DFT results

## Cu₃AsS₄ (I4̄2m, tetragonal), Sn_As defect, 1 in 4
DFT (LDA) results
remark: doubtful: it includes the strain energy of another functional's geometry
substitution energy: -1.0 eV